We ran DFT (PBEsol) on tetragonal Fe$_2$PtPdNi$_2$(110) (No. 123) (7.4-Å-thick slab) and found that its net spin moment is 1.28 μ_B/atom.

When Rb2CdNiF6 (Fm-3m) is calculated with HSE06 hybrid DFT (remark: not the ground state), the net spin moment is 0.20 μ_B/atom.

We ran r2SCAN+rVV10 on the (11-20) surface of RbNiInCl6 (P312) (9.5 Å film) and found that its net spin moment is 0.22 μ_B/atom.

When NbVAs2Te2 (C2/c) is calculated with MS-PBEl, the net spin moment is 0.27 μ_B/atom.

We ran r2SCAN meta-GGA on monoclinic Y$_4$Co$_3$NiSn$_2$ (No. 8) and found that its net spin moment is 0.32 μ_B/atom.

We ran DFT-LDA on a slab cut parallel to the (010) plane of PtNi$_2$ (~11 Å thick, outermost Ni replaced by Fe) and found that its net spin moment is 0.96 μ_B/atom.

When orthorhombic CoPt$_3$Ni$_3$ (No. 44) is calculated with DFT (PBEsol), the net spin moment is 0.71 μ_B/atom.

We ran DFT (PBEsol) on tetragonal Zr$_4$CoAg$_3$ (No. 123) and found that its net spin moment is 0.10 μ_B/atom.

We ran HSE06+D3(BJ) on monoclinic ZrTiVSe$_6$ (No. 8) and found that its net spin moment is 0.17 μ_B/atom.

We ran HSE06 hybrid DFT on trigonal Cr$_2$InCl$_6$(11$\bar{2}$0) (No. 162) (6.2-Å-thick slab) and found that its net spin moment is 0.78 μ_B/atom.

When tetragonal LaCoAs$_2$(101) (No. 129) (10.9-Å-thick slab) is calculated with DFT (PBEsol), the net spin moment is 0.00 μ_B/atom.

We ran r2SCAN meta-GGA on cubic double perovskite Ba$_2$HoTaO$_6$(110) (5.9-Å-thick slab) and found that its net spin moment is 0.40 μ_B/atom.